DFT results

At the optB86b-vdW on r2SCAN geometries level, Sb migration by the vacancy mechanism in IrAl (Pm-3m) (on Al's site, paired with a vacancy of Al) (remark: the same calculation in r2SCAN missed its lab check; may not be converged with the cell's size; an upper bound) shows a Q at fixed vacancy concentration of 1.27 eV.
At the RPBE on r2SCAN geometries level, Cd diffusion via vacancies in nickel monosilicide (Pnma) (substitutional on the Si site, paired with a Si vacancy, b < a < c setting) (remark: the same calculation in r2SCAN missed its lab check; an upper bound) shows a Q at fixed vacancy concentration of 1.33 eV.
At the PBEsol on r2SCAN geometries level, Zr diffusion via vacancies in scandium trialuminide (Pm$\bar{3}$m) (initial configuration Zr on Al site plus V(Al), ground-state pair has Zr shifted to the Sc site) (remark: the same calculation in r2SCAN missed its lab check; an upper bound) shows a Q at fixed vacancy concentration of 0.99 eV.
According to r2SCAN, Mn diffusion via vacancies in ruthenium monosilicide (Pm$\bar{3}$m) (occupying the Si lattice site, associated with a missing Si atom) (remark: this method missed its lab check; may not be converged with the cell's size) has a Q at fixed vacancy concentration of 3.32 eV.
At the PBEsol on r2SCAN geometries level, Ge migration by the vacancy mechanism in RhSi (Pnma) (on Si's site, paired with a vacancy of Si, axes b < a < c) (remark: the same calculation in r2SCAN missed its lab check) shows a Q at fixed vacancy concentration of 0.95 eV.
According to r2SCAN, Li diffusion via vacancies in niobium carbide (Fm$\bar{3}$m) (occupying the Nb lattice site, associated with a missing Nb atom) (remark: this method missed its lab check; may not be converged with the cell's size) has a Q at fixed vacancy concentration of 4.49 eV.
At the optB86b-vdW on r2SCAN geometries level, Fe diffusion via vacancies in molybdenum phosphide (P$\bar{6}$m2) (occupying the Mo lattice site, associated with a missing Mo atom) (remark: the same calculation in r2SCAN missed its lab check) shows a Q at fixed vacancy concentration of 3.71 eV.
At the PBEsol on r2SCAN geometries level, Ge migration by the vacancy mechanism in ScAl (Pm-3m) (starting from Ge on Sc's site and a vacancy of Sc, whose lowest pair has Ge moved to Al's site) (remark: the same calculation in r2SCAN missed its lab check; an upper bound) shows a Q at fixed vacancy concentration of 0.74 eV.
At the optB86b-vdW on r2SCAN geometries level, Pt diffusion via vacancies in niobium disilicide (P6$_2$22) (occupying the Nb lattice site, associated with a missing Nb atom) (remark: the same calculation in r2SCAN missed its lab check; an upper bound) shows a Q at fixed vacancy concentration of 4.37 eV.
According to r2SCAN, Mn diffusion via vacancies in vanadium nitride (P$\bar{6}$m2) (occupying the V lattice site, associated with a missing V atom) (remark: this method missed its lab check) has a Q at fixed vacancy concentration of 2.12 eV.
At the RPBE on r2SCAN geometries level, Mn migration by the vacancy mechanism in PtAl2 (Fm-3m) (on Al's site, paired with a vacancy of Al) (remark: the same calculation in r2SCAN missed its lab check) shows a Q at fixed vacancy concentration of 0.88 eV.
At the RPBE on r2SCAN geometries level, Fe diffusion via vacancies in Al$_3$Ru$_2$ (I4/mmm) (occupying the Al lattice site, associated with a missing Al atom) (remark: the same calculation in r2SCAN missed its lab check; an upper bound) shows a Q at fixed vacancy concentration of 0.66 eV.